HSE06 run on zinc-blende BP (F-43m), interstitial Si (remark: a lower state may be missing; this method missed its lab check) finished: maximum stable charge state, q_max = 2 e, q_min (lowest stable charge state) = 0.00 e
r2SCAN with HSE06 band edges run on IGZO (R3m, rhombohedral), vanadium-for-In substitution (remark: this method missed its lab check) finished: maximum stable charge state, q_max = 2 e, q_min (lowest stable charge state) = 0.00 e
DD-RSH-CAM run on 2H-molybdenum(IV) sulfide, Al_Mo defect (remark: this method missed its lab check) finished: maximum stable charge state, q_max = 0.00 e
r2SCAN with HSE06 band edges run on ordered Ge0.25Si0.75 (P-4m2, tetragonal), vanadium-for-Si substitution, an ordered alloy, on the 2g site with 2 Si + 2 Ge neighbours at a mean 2.38 Å (remark: this method missed its lab check) finished: maximum stable charge state, q_max = 0.00 e, q_min (lowest stable charge state) = -1 e
HSE06 run on rhombohedral antimony tritelluride (R-3m, rhombohedral), Cl_Te defect, on the 3a site with 6 Sb neighbours at a mean 3.17 Å (remark: this method missed its lab check) finished: maximum stable charge state, q_max = 1 e, q_min (lowest stable charge state) = 0.00 e
DD-RSH-CAM run on wurtzite indium mononitride, B_i defect (remark: a lower state may be missing; this method missed its lab check) finished: maximum stable charge state, q_max = 3 e, q_min (lowest stable charge state) = 0.00 e
HSE06 run on 4H-SiC (P63mc), In on Si's site, on the 2b site with 4 C neighbours at a mean 1.89 Å (remark: a lower state may be missing; not checked against measurements) finished: maximum stable charge state, q_max = 0.00 e, q_min (lowest stable charge state) = -1 e
DD-RSH-CAM run on ordered In0.75Al0.25As (P-43m, cubic), Si_Al defect, an ordered alloy (remark: this method missed its lab check) finished: maximum stable charge state, q_max = 1 e, q_min (lowest stable charge state) = 0.00 e
DD-RSH-CAM run on zinc-blende Ge0.5Si0.5, Ca_Si defect finished: maximum stable charge state, q_max = 1 e, q_min (lowest stable charge state) = -2 e
r2SCAN with HSE06 band edges run on beta-trisilicon tetranitride, Pt_Si defect (remark: a charge may not be stable; the carriers may be the host's own) finished: maximum stable charge state, q_max = 2 e
r2SCAN with HSE06 band edges run on α-aluminium oxide (R-3c, rhombohedral), Ga_Al defect finished: maximum stable charge state, q_max = 0.00 e, q_min (lowest stable charge state) = -2 e
DD-RSH-CAM run on zirconium oxide (P4_2/nmc, tetragonal), Al_i defect (remark: a lower state may be missing; a further charge may be stable; this method missed its lab check) finished: maximum stable charge state, q_max = 3 e, q_min (lowest stable charge state) = 0.00 e
r2SCAN with HSE06 band edges run on α-gallia, Zr_Ga defect (remark: this method missed its lab check) finished: maximum stable charge state, q_max = 1 e, q_min (lowest stable charge state) = 0.00 e
HSE06 run on ordered Ga0.125Al0.875N (Cm, monoclinic), Zn_Ga defect, an ordered alloy (remark: a lower state may be missing; a further charge may be stable; not checked against measurements) finished: maximum stable charge state, q_max = 1 e, q_min (lowest stable charge state) = -1 e
DD-RSH-CAM run on ordered GeSe0.75S0.25 (P-1, triclinic), La_Ge defect, an ordered alloy, on the 2i site with 1 S + 2 Se neighbours at a mean 2.53 Å (remark: a further charge may be stable; this method missed its lab check) finished: maximum stable charge state, q_max = 1 e, q_min (lowest stable charge state) = 0.00 e
r2SCAN with HSE06 band edges run on YAG (yttrium aluminium garnet) (Ia-3d, cubic), La_Al defect, on the 16a site with 6 O neighbours at a mean 1.92 Å (remark: a further charge may be stable) finished: maximum stable charge state, q_max = 1 e, q_min (lowest stable charge state) = 0.00 e
DD-RSH-CAM run on 1T-HfS2 (P-3m1), Ge on S's site (remark: a further charge may be stable) finished: maximum stable charge state, q_max = 4 e
r2SCAN with HSE06 band edges run on ordered Hf0.5Zr0.5O2 (P2_1, monoclinic), Sb_Zr defect, an ordered alloy (remark: this method missed its lab check) finished: maximum stable charge state, q_max = 1 e, q_min (lowest stable charge state) = -1 e
DD-RSH-CAM run on lead zirconate titanate 50/50 (R3m, rhombohedral), Mo_Ti defect (remark: a further charge may be stable) finished: maximum stable charge state, q_max = 2 e
r2SCAN with HSE06 band edges run on disilicon dinitride oxide (Cmc2_1, orthorhombic), Rh_Si defect finished: maximum stable charge state, q_max = 1 e, q_min (lowest stable charge state) = -4 e
r2SCAN with HSE06 band edges run on tetraboron carbide (Cm, monoclinic), H_C defect, on the 2a site with 4 B neighbours at a mean 1.56 Å (remark: this method missed its lab check) finished: maximum stable charge state, q_max = 1 e, q_min (lowest stable charge state) = -1 e
r2SCAN+rVV10 with HSE06 band edges run on wurtzite cadmium(II) sulfide, In_Cd defect (remark: this method missed its lab check) finished: maximum stable charge state, q_max = 1 e, q_min (lowest stable charge state) = 0.00 e
HSE06 run on 2H-molybdenum(IV) telluride (P6_3/mmc, hexagonal), Y_Mo defect (remark: not checked against measurements) finished: maximum stable charge state, q_max = 0.00 e
DD-RSH-CAM run on wurtzite AlN (P63mc), Co on Al's site (remark: this method missed its lab check) finished: maximum stable charge state, q_max = 1 e, q_min (lowest stable charge state) = -1 e